1. W at the Σ3 (112)[1-10] symmetric tilt grain boundary in fcc Ir, substituting for Ir 1.4 Å from the boundary plane, one solute atom per 0.72 nm²: r²SCAN (remark: this method missed its lab check) E_seg vs. substitutional solute in bulk Ir (E_seg < 0: segregation favored) 0.15 eV